We ran rev-vdW-DF2 on CH3C(CH2)CH3(ads) → CH3C(CH)CH3(ads) + H(ads) on the Ru(0001) surface (remark: not checked against measurements) and found that its reaction energy with each species adsorbed separately is -0.37 eV.
When the reaction MoO2Cl2 → MoOCl2* + O* at a full inhibitor layer of (dimethylamino)trimethylsilane (bound by SiMe3(NMe2) → SiC5H14N* + ½ H2; 2.0 per nm²) on clean (0001) facet of Co (in-plane cell area 1.47 nm²) is calculated with r2SCAN+rVV10 (remark: not checked against measurements), the energy of the adsorbed products relative to the separated reactants is -1.84 eV.
We ran RPBE//r2SCAN+rVV10 on the reaction C5H9O* → C4H9* + CO* at a full inhibitor layer of pivalic acid (bound by tBuCOOH → C5H9O* + O* + ½ H2; 2.6 per nm²) on clean (110) facet of Mo (in-plane cell area 1.54 nm²) (remark: r2SCAN+rVV10 missed its lab check on layers' densities and losses; the products may lie far above their lowest places) and found that its reaction energy excluding product desorption is 1.82 eV.
When the reaction O-[C3H9Si]* + MoOF4 → O-MoOF3* + [C3H9Si]F at a full inhibitor layer of (dimethylamino)trimethylsilane (bound by SiMe3(NMe2) + H* → SiC3H9* + C2H7N; 2.8 per nm²) on amorphous SiO2 surface with an OH density of 4.1 nm⁻² (in-plane cell area 1.45 nm²) is calculated with HSE06-D3(BJ)//r2SCAN+rVV10 (remark: not checked against measurements; one patch of a glass that a learned potential made; the separated products may be too high; the slab has a lower form), the reaction energy including product desorption, relative to the separated reactants is 0.04 eV.
When the reaction TiCpCl3* → TiCl3* + (Cp)* on Al-terminated γ-TiAl(110) is calculated with RPBE//rev-vdW-DF2 (remark: this method puts whole depositions too far uphill; may include the slab's own magnetism), the reaction energy with each species adsorbed separately is 0.08 eV.
When the reaction [C2H3O2]* + Ru(tmm)(CO)3 → [C2H3O2]Ru(tmm)(CO)2* + CO (Ru(tmm)(CO)3 = tricarbonyl(trimethylenemethane)ruthenium) at a full inhibitor layer of acetic acid (bound by AcOH + OH* → C2H3O2* + H2O; 6.7 per nm²) on amorphous HfO2 surface with an OH density of 6.7 nm⁻² (in-plane cell area 1.19 nm²) is calculated with r2SCAN+rVV10 (remark: not checked against measurements; one patch of a glass that a learned potential made), the energy of the adsorbed products relative to the separated reactants is 0.59 eV and the reaction energy including product desorption, relative to the separated reactants is 0.83 eV.
When the reaction [C4H10O3Si]H* + HfCl4 → [C4H10O3Si]HfCl3* + HCl at a full inhibitor layer of butyltrihydroxysilane (bound by Si(nBu)(OH)3 → SiC4H11O3* + ½ H2; 5.4 per nm²), less one molecule per cell, on clean (110) facet of W (in-plane cell area 1.48 nm²) is calculated with rev-vdW-DF2//r2SCAN+rVV10 (remark: not checked against measurements; the reference layer relaxed to a lower form; the separated products may be too high), the reaction energy including product desorption, relative to the separated reactants is 0.48 eV.
When the reaction Ru(tmm)(CO)3 → Ru(tmm)(CO)2* + CO (Ru(tmm)(CO)3 = tricarbonyl(trimethylenemethane)ruthenium) at a full inhibitor layer of 3-hexyne (bound by hexyne + H* → C6H11*; 2.7 per nm²), less one molecule per cell, on amorphous TiO2 surface with an OH density of 4.1 nm⁻² (in-plane cell area 1.46 nm²) is calculated with r2SCAN+rVV10 (remark: not checked against measurements; one patch of a glass that a learned potential made; the separated products may be too high), the reaction energy including product desorption, relative to the separated reactants is 0.62 eV.
We ran RPBE//rev-vdW-DF2 on the CH2C(CH2)CCH* → CH2C(CH)CCH* + H* step on ruthenium/silicon-terminated CsCl-type RuSi(110) (remark: not checked against measurements) and found that its reaction energy with each species adsorbed separately is 0.48 eV.
When the reaction RuCp2 → Ru(C5H5)* + C5H5* (dissociative adsorption) on bare Rh(111) (0.99 nm² cell) is calculated with RPBE//r2SCAN+rVV10 (remark: not checked against measurements; its electronic state is in doubt; r2SCAN+rVV10's magnetism here may be an artefact), the E_rxn (product vs. separated reactants) is -0.14 eV and the best-site reaction energy, separated reactants to product (best of the sites found) is -0.46 eV.
When the reaction H* + H* → H2(g) (recombinative desorption; both atoms leave one Si atom) with both atoms from the first of two neighbouring top atoms that aren't dimerised (SiH-H and GeH-H) on hydrogen-covered silicon (001) 2×1 surface (in-plane supercell area 2.36 nm²) is calculated with ωB97M-V//r2SCAN+rVV10 (remark: not checked against measurements), the reaction energy to the separated products is 1.82 eV and the ΔE_rxn (adsorbed products, before desorption) is 2.02 eV.
When the reaction NCHCHN* → CHCHN* + N* on Al/Ni-terminated NiAl(110) is calculated with rev-vdW-DF2 (remark: not checked against measurements), the reaction energy with each species adsorbed separately is 0.50 eV.